Computed values

formula & system & functional & smallest bond length between C of the adsorbate and Ir of the surface [angstrom] & r$_{max}$(C–C), adsorbate-internal bonds [angstrom] \\
\hline
chain-C6 adsorbed on Ir(211) & chain-C6: a chain of bare carbon atoms & rev-vdW-DF2 & 1.93 & 1.48 \\